Zr2TiN2(010) in C2/m, no. 12, 4.6 Å film | HSE | E_vac − E_F 3.09 eV
Rb2MnI6(111) in Fm-3m, no. 225, 19.2 Å film | HSE | magnetization M 0.33 μB/atom